Simulation summary

rev-vdW-DF2//r2SCAN+rVV10 predicts that 3-hexyne adsorbed on Si(100)-(2×1), with one H on each dimer atom (coverage 0.85 per nm², reacted: 2 of its C on 1 Si, inserted into a surface bond, and in the surface 1 Si-Si bond opened) (remark: not checked against measurements; other products may be lower) has a reactive adsorption energy from the gas (negative if exothermic) of -1.82 eV.
transition-state theory on rev-vdW-DF2//r2SCAN+rVV10 gives bis(ethylcyclopentadienyl)ruthenium adsorbed on a full inhibitor layer of bis(dimethylamino)dimethylsilane (bound by SiMe2(NMe2)2 + H* → SiC4H12N* + C2H7N; 2.0 per nm²), less one molecule per cell, on β-Si3N4(0001) with 6.0 OH and 6.0 NH per nm² (1.50 nm² cell, gas at 10 Pa) (remark: not checked against measurements; the slab has a lower form; with estimated vibrations) a log10 of the equilibrium fractional coverage by the intact molecule, ignoring reactions (250 °C) of -5.0.
r2SCAN with semicore states predicts that a Ga atom (bonded to 4 O at 1.82 to 1.88 Å) (the higher in coupling of 2 such) in low-density a-InGaZnO₄ (ρ = 4.75 g/cm³) (defect-free, quenched sample 7) (remark: such values missed their lab check; a learned potential made the glass) has a quadrupole coupling C_Q of ⁷¹Ga of 14.6 MHz.
transition-state theory on optB88-vdW//r2SCAN+rVV10 predicts that the reaction Hf(OiPr)4 → C12H27HfO4* + H* (by C-H scission; Hf(OiPr)4 = tetraisopropoxohafnium) on bare ruthenium(0001) (1.57 nm² cell, gas at 10 Pa) (remark: r2SCAN+rVV10 missed its lab check on sticking probabilities; with estimated vibrations) has a Arrhenius activation energy of the reaction from the adsorbed state (250 °C) of 0.68 eV, a log10 of the rate constant of the reaction from the adsorbed state in s⁻¹ (250 °C) of 7.2, a log10 of the reverse rate constant in s⁻¹ (250 °C) of 5.7 and a log10 of the reaction probability per collision (250 °C) of 0.0.
GGA-PBEsol predicts that a foreign Co atom on the (110) crystal face of Mo in Im-3m, cubic (unreconstructed, with the step along [1-11], on the vicinal (5 4 -1) surface with terraces 11.5 Å wide, one Co per 8.1 Å of step, with Co in place of a top-layer Mo atom in the terrace's middle) (remark: converged only to about 0.04 eV) has a change in the work function from the clean surface's of -0.01 eV.
DD-r2SCAN predicts that a sulfur-for-nitrogen substitution in wurtzite GaN in P6₃mc, hexagonal (in its lowest form at each charge) (remark: not checked against measurements) has a lowest principal value of the elastic dipole (positive if it expands the crystal) (charge +1, Fermi level at the valence band top) of 14.9 eV, a middle principal value of the elastic dipole (positive if it expands the crystal) (charge +1, Fermi level at the valence band top) of 17.2 eV and a highest principal value of the elastic dipole (positive if it expands the crystal) (charge +1, Fermi level at the valence band top) of 17.2 eV.
RPBE//rev-vdW-DF2 gives the reaction Co(tmeda)Cl* + Al(CH3)3Cl* → Co(tmeda)(CH3)Cl* + Al(CH3)2Cl* on Al/Co-terminated CoAl(110) (tmeda: tetramethylethylenediamine) (remark: this method puts whole depositions too far uphill) a reaction energy (each species adsorbed separately) of 0.28 eV.
harmonic transition-state theory on rev-vdW-DF2 predicts that loss of one Cl atom from adsorbed SiCl₂N(CH₃)₂ to the surface, forming SiClN(CH₃)₂* and Cl*, on Si-terminated NbSi₂(10-12) (remark: this method missed its lab check on barriers) has a log10 of the forward rate constant in s⁻¹ (200 °C) of 7.8, a log10 of the forward rate constant in s⁻¹ (300 °C) of 8.7, a log10 of the forward rate constant in s⁻¹ (400 °C) of 9.3 and a log10 of the backward rate constant in s⁻¹ (300 °C, per site at unit coverages) of 5.5.